Calculated properties

1. NbZrMo<sub>4</sub> (F-43m, No. 216): MACE-MPA-0 (machine-learned potential) longitudinal sound speed in the polycrystalline material 5.669 km/s, polycrystalline transverse sound velocity 2.801 km/s, Debye temperature derived from elastic moduli 359.7 K